Computed values

| Compound | Symmetry | Theory | Result |
|---|---|---|---|
| As2CuSm | P4/nmm | DFT-r2SCAN | atomic volume 19.4 Å³ per atom |
| beryllium-doped GaP containing 8 mol% AlP, with a dopant concentration of 10^18.25 cm⁻³, grown at 850 °C and anion share 0.5 | - | HSE (33% exact exchange) with charged-cell correction | thermal ionisation energy of the acceptor 0.0440 eV |